r2SCAN meta-GGA gives BaRuTeO6 [P312] (at 600 K) a percentage ratio of third-order to harmonic forces under classical thermal sampling of 21, a 4ph percentage of the scattering rate of heat-carrying modes of 11 and a tunnelling contribution as a percentage of thermal conductivity of 13.

r2SCAN+rVV10 predicts that wurtzite CdTe [P63mc] (at 300 K) has a percentage ratio of third-order to harmonic forces under classical thermal sampling of 25, a 4ph percentage of the scattering rate of heat-carrying modes of 36 and a tunnelling contribution as a percentage of thermal conductivity of 1.